Calculated properties

monoclinic YAgTe2 (#10) | DD-RSH-CAM+SOC | computed VBM–CBM gap 1.26 eV
Au2SiSb (R-3m), on the lattice of Au2GeSb | PBEsol | DOS near E_F (about ±0.2 eV) 0.423 states/eV per atom | ⟨v_F⟩ 10.22 10⁵ m/s | isotropically averaged Drude plasma energy 8.212 eV | ħω_p,ab 8.499 eV | c-axis unscreened plasma energy 7.607 eV | bulk resistivity × MFP, directional mean 8.557 10⁻¹⁶ Ω m²
Rb2HgBr3Cl (Cm) | RS-DDH | computed minimum direct band gap 4.739 eV
tetragonal HfCo2Si2 (#139) | r2SCAN | ρ_ab (phonon-limited, 300 K) 18.09 uOhm cm | ρ_c (phonon-limited, 300 K) 7.464 uOhm cm | total EPC strength λ 0.221 | electronic mean free path at room temperature 11.19 nm
CaSn2S3 (P-3m1) | PET-MAD-S 1.6 (machine-learned potential) | volume per atom 24.5 A^3/atom
cubic Hf3TiRh4P4 (#215) | HSE06 | ΔE_f -1.23 eV atom⁻¹
trigonal ZrPt2S5Se (#156), with the lattice vectors of TiPt2S5Se | rVV10 (remark: without LO-TO splitting) | ω_max(Γ) 333 1/cm
orthorhombic InBiO4 (#65), -0.75% equibiaxial strain in (001) | r2SCAN | computed VBM–CBM gap 0.00 eV
orthorhombic MnAlSn (#62) | PET-OMat-S (machine-learned potential) (remark: without LO-TO splitting) | ω_max(Γ) 349 1/cm
tetragonal V2WIn (#123) | HISS | computed VBM–CBM gap 0.00 eV
tetragonal Mg2CdZnO4 (#99), -1.5% equibiaxial strain in (001) | HSE06 | computed minimum direct band gap 3.357 eV
GaBAsSb (Cc) | PET-OMAD-S (machine-learned potential) | G_H 51.19 GPa | VRH-averaged elastic modulus E 127.0 GPa | VRH Poisson's ratio 0.240 | H_V (empirical estimate) 7.730 GPa | v_L (polycrystal) 5.083 km s⁻¹ | aggregate shear-wave velocity V_S 2.972 km s⁻¹
tetragonal SrRu2Ge2 (#139) | LAK | DOS near E_F (about ±0.2 eV) 0.375 states/eV per atom
tetragonal Y2CuZnAs2O2 (#115) | BEEF-vdW | volume per atom 17.4 A^3/atom
trigonal FeMoAl (#164) | GAM (remark: not the ground state) | net magnetization 0.66 Bohr magnetons per atom
Ba3MgO (Pm-3m) | PET-OMAD-S (machine-learned potential) | bulk modulus B_0 28 GPa
RbCu3Se2 (P-3m1) | mBJ | m_e* 0.64 m_e
tetragonal HfZrGe2O8 (#119), +1.5% equibiaxial strain in (100) | ωB97X | computed minimum direct band gap 11.28 eV
tetragonal CdSiSb2 (#122) | TPSS | volume per atom 30.8 A^3/atom
Mg2Cd3S2Te3 (Imm2) | r2SCAN | volume per atom 30.1 A^3/atom
tetragonal Mn2InSn (#123) | rev-vdW-DF2 (remark: not the ground state) | net magnetization 1.49 Bohr magnetons per atom
K2ZrTeO6 (Fm-3m) | PBEsol | bulk modulus B_0 164 GPa
rhombohedral TiNbMo2O6 (#146) | PBEsol (remark: doubtful) | volume per atom 10.6 A^3/atom
cubic AgZrRuRh (#216) | r2SCAN | DOS near E_F (about ±0.2 eV) 1.060 states/eV per atom | ⟨v_F⟩ 2.730 10⁵ m/s | isotropically averaged Drude plasma energy 4.314 eV | bulk resistivity × MFP, directional mean 8.512 10⁻¹⁶ Ω m²